First-principles data

At the DFT (r2SCAN) level, P on Si's site at the Si core of the basal 90° Shockley partial in SiC (space group P63mc) (4H polytype, Burgers vector 1/3⟨1-100⟩, line along ⟨11-20⟩, glide plane (0001), core structure: glide set, with the double-period reconstruction, one defect per 12.3 Å of line) (remark: this method missed its lab check in Si) shows a defect–dislocation interaction energy at defect charge q = +1, with attraction counted as positive of 0.75 eV.

According to DFT (r2SCAN), H substituting for N at an a-type threading edge dislocation (TED) in gallium(III) nitride (space group P63mc, No. 186) (Burgers vector 1/3⟨11-20⟩, line along [0001], glide plane (1-100), core structure: 5/7 ring, one defect per 10.4 Å of line) (remark: this method missed its lab check in Si) has an Eb to the dislocation (Eb > 0 attractive), EF − E_VBM = 1.14 eV of 4.43 eV and an Eb to the dislocation (Eb > 0 attractive), EF − E_VBM = 1.99 eV of 5.52 eV.